Formula, System, Method, Bond distance of the new W-H bond in the product state [Å]
α-cristobalite SiO2(101) with 4.9 Q3 silanols (single Si-OH) per nm², "reaction O-WCl4* + SiH4 → O-WHCl3* + SiH3Cl (ligand swap with a co-reactant; following O-H* + WCl5 → O-WCl4* + HCl; the grafted W is bonded to one O and one OH of the surface), A = 1.63 nm² per surface cell", r²SCAN+rVV10, 1.68